DFT results

crystal; space group; system; functional; remark; result
Ir (iridium); Fm-3m; C-H interstitial pair, 108-atom host supercell; RPBE on rescaled r2SCAN geometries; not checked against measurements; E_b of the most stable configuration found (E_b > 0 for attraction) -0.018 eV
one Pd atom on suspended single-layer 1T-PtSe2 with a closest-spaced pair of V_Se, one per face; -; -; rev-vdW-DF2 on r2SCAN+rVV10 geometries; the same calculation in r2SCAN+rVV10 missed its lab check; "binding energy at the global-minimum site with respect to the free atom, positive if bound 4.26 eV; transition-state energy relative to the isolated atom, for passage through the sheet -2.42 eV; energy of the most strongly bound site measured from the adatom state on the pristine sheet -1.82 eV; E_TS for penetration vs. adatom on the pristine sheet 0.02 eV"
one Nb atom on free-standing graphene with a six-atom hole (one ring) whose 6 rim atoms are replaced by N; -; -; rev-vdW-DF2 on r2SCAN+rVV10 geometries; the same calculation in r2SCAN+rVV10 missed its lab check; "binding energy at the global-minimum site with respect to the free atom, positive if bound 7.09 eV; energy of the most strongly bound site measured from the adatom state on the pristine sheet -5.62 eV"
isolated K atom on defective free-standing ML GaS (one V_S, upper face); -; -; rev-vdW-DF2 on r2SCAN+rVV10 geometries; the same calculation in r2SCAN+rVV10 missed its lab check; "binding energy at the global-minimum site with respect to the free atom, positive if bound 2.10 eV; energy of the most strongly bound site measured from the adatom state on the pristine sheet -0.95 eV"
one Cu adatom on defective free-standing monolayer 1T-PtSe2 (one Pt vacancy); -; -; r2SCAN+rVV10; "this method missed its lab check; a much deeper state that heals the lattice may be missing; a lower state that displaces an atom of the sheet isn't counted"; "binding energy at the global-minimum site with respect to the free atom, positive if bound 3.55 eV; lowest-energy-site energy with respect to bulk copper 0.59 eV; energy of the most strongly bound site measured from the adatom state on the pristine sheet -1.43 eV"
single Pt atom on suspended pristine single-layer 1H-MoS2, 2% biaxial tension applied; -; -; RPBE on r2SCAN+rVV10 geometries; the same calculation in r2SCAN+rVV10 missed its lab check; "binding energy at the global-minimum site with respect to the free atom, positive if bound 2.29 eV; transition-state energy relative to the isolated atom, for passage through the sheet 1.36 eV"
one Cr atom on suspended single-layer 1T-HfSe2 with a closest-spaced pair of V_Se, one per face; -; -; HSE06+rVV10 on r2SCAN+rVV10 geometries; "the same calculation in r2SCAN+rVV10 missed its lab check; the empty opening is metastable"; "binding energy at the global-minimum site with respect to the free atom, positive if bound 2.57 eV; transition-state energy relative to the isolated atom, for passage through the sheet -1.44 eV; energy of the most strongly bound site measured from the adatom state on the pristine sheet -0.53 eV; E_TS for penetration vs. adatom on the pristine sheet 0.60 eV"
Cs adatom on free-standing h-BN monolayer containing a four-atom nanopore (one N and its three nearest neighbours) with O in place of its 6 rim atoms; -; -; rev-vdW-DF2 on r2SCAN+rVV10 geometries; the same calculation in r2SCAN+rVV10 missed its lab check; "binding energy at the global-minimum site with respect to the free atom, positive if bound 0.94 eV; transition-state energy relative to the isolated atom, for passage through the sheet 0.74 eV; energy of the most strongly bound site measured from the adatom state on the pristine sheet -0.64 eV; E_TS for penetration vs. adatom on the pristine sheet 1.04 eV"
single Ru atom on freestanding 1H-NbS2 monolayer with one S vacancy in the top S layer; -; -; RPBE on rev-vdW-DF2 geometries; the same calculation in r2SCAN+rVV10 missed its lab check; "binding energy at the global-minimum site with respect to the free atom, positive if bound 4.58 eV; transition-state energy relative to the isolated atom, for passage through the sheet -2.72 eV; energy of the most strongly bound site measured from the adatom state on the pristine sheet -0.29 eV; E_TS for penetration vs. adatom on the pristine sheet 1.57 eV"
Al (aluminum); Fm-3m; Si_Al + O_i defect complex, supercell of 108 sites, pair distance 3.29 Å, 2 shared host neighbours, O with 4 neighbouring Al; PBEsol on rescaled r2SCAN geometries; "not checked against measurements; takes r2SCAN's k-mesh correction, which is too large for this functional; may not be converged with the k-mesh"; binding energy E_b (positive values indicate an attractive interaction) 0.022 eV
Cu (copper); Fm-3m; B-H interstitial pair, 108-site supercell, B–H distance 4.37 Å, no shared host neighbors, B coordinated by 6 Cu and H by 6 Cu; PBEsol on rescaled r2SCAN geometries; "not checked against measurements; the lone B has another site of nearly the same energy"; binding energy E_b (positive values indicate an attractive interaction) 0.011 eV
one Li atom on free-standing monolayer 1H-MoSe2 with one Mo vacancy; -; -; rev-vdW-DF2 on r2SCAN+rVV10 geometries; the same calculation in r2SCAN+rVV10 missed its lab check; "binding energy at the global-minimum site with respect to the free atom, positive if bound 3.84 eV; energy of the most strongly bound site measured from the adatom state on the pristine sheet -2.44 eV"
single Cd atom on a freestanding h-BN monolayer with a tetravacancy made by removing one boron atom and its three nearest neighbours; -; -; rev-vdW-DF2 on r2SCAN+rVV10 geometries; the same calculation in r2SCAN+rVV10 missed its lab check; "binding energy at the global-minimum site with respect to the free atom, positive if bound 0.13 eV; transition-state energy relative to the isolated atom, for passage through the sheet 2.64 eV; energy of the most strongly bound site measured from the adatom state on the pristine sheet 0.00 eV; E_TS for penetration vs. adatom on the pristine sheet 2.77 eV"
one Mo atom on free-standing monolayer 1H-NbS2 with one S vacancy in the upper face; -; -; r2SCAN+rVV10 on rev-vdW-DF2 geometries; "this method missed its lab check; noisy, as this method makes the sheet falsely magnetic"; "binding energy at the global-minimum site with respect to the free atom, positive if bound 4.56 eV; transition-state energy relative to the isolated atom, for passage through the sheet -2.46 eV; energy of the most strongly bound site measured from the adatom state on the pristine sheet -0.39 eV; E_TS for penetration vs. adatom on the pristine sheet 1.71 eV"
one In atom on free-standing monolayer 1H-MoS2 with a vacancy of one Mo and three of its S neighbours (cut from the upper face); -; -; rev-vdW-DF2 on r2SCAN+rVV10 geometries; the same calculation in r2SCAN+rVV10 missed its lab check; "binding energy at the global-minimum site with respect to the free atom, positive if bound 2.53 eV; transition-state energy relative to the isolated atom, for passage through the sheet -1.75 eV; energy of the most strongly bound site measured from the adatom state on the pristine sheet -1.26 eV; E_TS for penetration vs. adatom on the pristine sheet -0.48 eV"
single Ag atom on freestanding 1H-MoSe2 monolayer with one Se vacancy in the top Se layer; -; -; RPBE on r2SCAN+rVV10 geometries; the same calculation in r2SCAN+rVV10 missed its lab check; "binding energy at the global-minimum site with respect to the free atom, positive if bound 1.55 eV; transition-state energy relative to the isolated atom, for passage through the sheet 3.24 eV; energy of the most strongly bound site measured from the adatom state on the pristine sheet -1.39 eV; E_TS for penetration vs. adatom on the pristine sheet 3.41 eV"
one Pd atom on free-standing monolayer 1H-MoS2 with one S vacancy in the top face, under 2% biaxial tensile strain; -; -; r2SCAN+rVV10; this method missed its lab check; "binding energy at the global-minimum site with respect to the free atom, positive if bound 4.71 eV; transition-state energy relative to the isolated atom, for passage through the sheet 0.25 eV; lowest-energy-site energy with respect to bulk palladium -0.27 eV; E_f of the penetration transition state (μ_Pd = bulk Pd) 4.68 eV; energy of the most strongly bound site measured from the adatom state on the pristine sheet -1.94 eV; E_TS for penetration vs. adatom on the pristine sheet 3.02 eV"
one Fe atom on free-standing monolayer 1H-WS2 with a vacancy of one W and three of its S neighbours (cut from the upper face); -; -; HSE06+rVV10 on r2SCAN+rVV10 geometries; the same calculation in r2SCAN+rVV10 missed its lab check; "binding energy at the global-minimum site with respect to the free atom, positive if bound 4.53 eV; energy of the most strongly bound site measured from the adatom state on the pristine sheet -3.91 eV"
one K atom on free-standing monolayer 1H-WS2 with two S vacancies, one in each face and as close as they can be; -; -; rev-vdW-DF2 on r2SCAN+rVV10 geometries; the same calculation in r2SCAN+rVV10 missed its lab check; "binding energy at the global-minimum site with respect to the free atom, positive if bound 2.32 eV; transition-state energy relative to the isolated atom, for passage through the sheet 6.75 eV; energy of the most strongly bound site measured from the adatom state on the pristine sheet -1.14 eV; E_TS for penetration vs. adatom on the pristine sheet 7.93 eV"
one yttrium atom on free-standing graphene with a six-atom hole (one ring) whose 6 rim atoms each carry one hydrogen atom; -; -; HSE06+rVV10 on r2SCAN+rVV10 geometries; the same calculation in r2SCAN+rVV10 missed its lab check; "binding energy at the global-minimum site with respect to the free atom, positive if bound 2.16 eV; transition-state energy relative to the isolated atom, for passage through the sheet -0.78 eV; energy of the most strongly bound site measured from the adatom state on the pristine sheet -0.46 eV; E_TS for penetration vs. adatom on the pristine sheet 0.92 eV"
one Ru atom on free-standing monolayer 1T-TiS2 with one S vacancy in the upper face; -; -; r2SCAN+rVV10; "this method missed its lab check; a lower state that displaces an atom of the sheet isn't counted"; "binding energy at the global-minimum site with respect to the free atom, positive if bound 4.93 eV; lowest-energy-site energy with respect to bulk ruthenium 1.74 eV; energy of the most strongly bound site measured from the adatom state on the pristine sheet 0.03 eV"
one Se atom on free-standing monolayer h-BN with a divacancy; -; -; r2SCAN+rVV10; barely checked against measurements; "adsorption energy E_ads at the most favourable site (referenced to the free atom, positive means bound) 6.02 eV; energy relative to an adatom on the pristine sheet (at its deepest site) -5.57 eV"
single Bi atom on freestanding 1H-MoS2 monolayer with one S vacancy in the top S layer; -; -; rev-vdW-DF2 on r2SCAN+rVV10 geometries; the same calculation in r2SCAN+rVV10 missed its lab check; "binding energy at the global-minimum site with respect to the free atom, positive if bound 3.12 eV; transition-state energy relative to the isolated atom, for passage through the sheet 5.08 eV; energy of the most strongly bound site measured from the adatom state on the pristine sheet -2.72 eV; E_TS for penetration vs. adatom on the pristine sheet 5.48 eV"
one Pd adatom on Stone-Wales-defective free-standing graphene; -; -; RPBE on r2SCAN+rVV10 geometries; the same calculation in r2SCAN+rVV10 missed its lab check; "binding energy at the global-minimum site with respect to the free atom, positive if bound 1.11 eV; energy of the most strongly bound site measured from the adatom state on the pristine sheet -0.46 eV"
Sn atom adsorbed on divacancy-defective free-standing graphene; -; -; RPBE on r2SCAN+rVV10 geometries; the same calculation in r2SCAN+rVV10 missed its lab check; "binding energy at the global-minimum site with respect to the free atom, positive if bound 2.27 eV; energy of the most strongly bound site measured from the adatom state on the pristine sheet -2.29 eV"
single Ga atom on freestanding 1H-MoS2 monolayer with one S vacancy in the top S layer; -; -; rev-vdW-DF2 on r2SCAN+rVV10 geometries; the same calculation in r2SCAN+rVV10 missed its lab check; "binding energy at the global-minimum site with respect to the free atom, positive if bound 2.44 eV; transition-state energy relative to the isolated atom, for passage through the sheet 2.74 eV; energy of the most strongly bound site measured from the adatom state on the pristine sheet -1.12 eV; E_TS for penetration vs. adatom on the pristine sheet 4.05 eV"
Cr/1H-WS2 free-standing monolayer with two adjacent top-face S monovacancies (one Cr atom); -; -; RPBE on r2SCAN+rVV10 geometries; the same calculation in r2SCAN+rVV10 missed its lab check; "binding energy at the global-minimum site with respect to the free atom, positive if bound 2.21 eV; transition-state energy relative to the isolated atom, for passage through the sheet 1.15 eV; energy of the most strongly bound site measured from the adatom state on the pristine sheet -1.67 eV; E_TS for penetration vs. adatom on the pristine sheet 1.69 eV"
one Mo atom on free-standing monolayer 1H-MoS2 with a 21.8° tilt boundary of pentagons and heptagons, with Mo-Mo bonds; -; -; RPBE on r2SCAN+rVV10 geometries; the same calculation in r2SCAN+rVV10 missed its lab check; "binding energy at the global-minimum site with respect to the free atom, positive if bound 4.26 eV; transition-state energy relative to the isolated atom, for passage through the sheet -3.59 eV; energy of the most strongly bound site measured from the adatom state on the pristine sheet -3.44 eV; E_TS for penetration vs. adatom on the pristine sheet -2.77 eV"
Mo; Im-3m; Al-C pair (Al on Mo's site and interstitial C), 108-site supercell, 1.90 Å apart, sharing 4 host neighbours, C beside 5 Mo; RPBE on rescaled r2SCAN geometries; "not checked against measurements; the interaction reaches far, so further shells and periodic images may matter"; binding energy E_b (positive values indicate an attractive interaction) 0.347 eV
lone sodium atom on a free-standing one-layer 1H-WSe2 membrane with one vacant Se column (two Se atoms missing); -; -; HSE06+rVV10 on r2SCAN+rVV10 geometries; the same calculation in r2SCAN+rVV10 missed its lab check; "binding energy at the global-minimum site with respect to the free atom, positive if bound 2.00 eV; transition-state energy relative to the isolated atom, for passage through the sheet 2.83 eV; energy of the most strongly bound site measured from the adatom state on the pristine sheet -1.27 eV; E_TS for penetration vs. adatom on the pristine sheet 3.57 eV"
one Ni atom on free-standing monolayer 1H-MoS2 with two S vacancies, one in each face and as close as they can be, at 6% biaxial tension; -; -; RPBE on r2SCAN+rVV10 geometries; the same calculation in r2SCAN+rVV10 missed its lab check; "binding energy at the global-minimum site with respect to the free atom, positive if bound 3.93 eV; energy of the most strongly bound site measured from the adatom state on the pristine sheet -1.07 eV"
one Cs atom on free-standing pristine monolayer 1T-ZrS2; -; -; RPBE on r2SCAN+rVV10 geometries; the same calculation in r2SCAN+rVV10 missed its lab check; binding energy at the global-minimum site with respect to the free atom, positive if bound 2.67 eV